pristine Ti(0001), ordered monolayer of the phosphonic acid C18H39O3P (R-PO(OH)2 → RPO3H* + ½ H2, R = octadecyl), 3.37 molecules/nm², 1 per cell by rev-vdW-DF2 (remark: this kind of calculation missed its lab check; r2SCAN+rVV10's magnetism here may be an artefact; a packing with broken molecules is lower, so the layer may not last; without spin, though the layer may be magnetic) -> z_max(molecules) − z_max(uncoated surface), excluding H atoms 16.4 Å
4H-SiC(0001), with one OH on each top Si atom, ordered monolayer of the aminosilane C14H16F17NSi (O-H* + R-SiMe2(NMe2) → O-SiMe2R* + HNMe2, R = 1H,1H,2H,2H-perfluorodecyl), 2.04 molecules per nm², 1 per cell by rev-vdW-DF2 (remark: this kind of calculation missed its lab check; on the hexagonally stacked one of this polytype's two terraces; the reference surface relaxed to a lower form) -> z_max(molecules) − z_max(uncoated surface), excluding H atoms 10.3 Å
pristine Al(111), ordered monolayer of the phosphonic acid C11H25O4P (R-PO(OH)2 → RPO3H* + ½ H2, R = 11-hydroxyundecyl), 4.15 molecules/nm², 2 per cell by rev-vdW-DF2 (remark: this kind of calculation missed its lab check) -> z_max(molecules) − z_max(uncoated surface), excluding H atoms 14.5 Å
clean wz-ZnO(10-10) surface, ordered monolayer of the phosphonic acid C2H7O3P (R-PO(OH)2 → RPO3H* + H*, R = ethyl, H* on a surface anion), 3.98 molecules/nm², 2 per cell by rev-vdW-DF2 (remark: this kind of calculation missed its lab check; a proton has passed between the heads, so the equation gives their average form) -> z_max(molecules) − z_max(uncoated surface), excluding H atoms 4.8 Å
bare Au(111), ordered monolayer of the thiol C11H22S (R-SH → RS* + ½ H2, R = undec-10-enyl), 4.58 molecules per nm², 1 per cell by rev-vdW-DF2 (remark: this kind of calculation missed its lab check; without the metal adatoms that real thiolates bind; without the herringbone reconstruction) -> z_max(molecules) − z_max(uncoated surface), excluding H atoms 12.9 Å
H–Si(110) (one H on each surface Si), ordered monolayer of the alkyne C14H26 (Si-H* + R-C≡CH → Si-CH=CHR*, R = dodecyl), 3.19 molecules/nm², 2 per cell by rev-vdW-DF2 (remark: this kind of calculation missed its lab check) -> z_max(molecules) − z_max(uncoated surface), excluding H atoms 11.2 Å
bare CoSi2(111), ending in a Si-Co-Si trilayer, ordered monolayer of the thiol C8H18S (R-SH → RS* + ½ H2, R = octyl), 4.1 molecules/nm², 2 per cell by rev-vdW-DF2 (remark: this kind of calculation missed its lab check) -> z_max(molecules) − z_max(uncoated surface), excluding H atoms 9.4 Å